Compound & Symmetry & System & Functional & Result \\
\hline
Al & Fm$\bar{3}$m, no. 225 & hafnium diffusing by the vacancy mechanism, substituting for Al, as a complex with a vacant Al site & DFT-r2SCAN & magnetic moment of Hf in the lowest-energy state 0 μ_B; relaxation volume in the lowest-energy state 3.2 Å³; nearest hafnium-aluminum separation in the lowest-energy state 2.85 Å \\
AlTa$_2$C & P6$_3$/mmc, no. 194 & hafnium diffusing by the vacancy mechanism, begun from Hf on an Al site and an Al vacancy, lowest pair configuration with Hf relocated to an Ta site & DFT-r2SCAN & magnetic moment of Hf in the lowest-energy state 0 μ_B; relaxation volume in the lowest-energy state 6.2 Å³; nearest hafnium-carbon separation in the lowest-energy state 2.23 Å; nearest hafnium-aluminum separation in the lowest-energy state 2.81 Å \\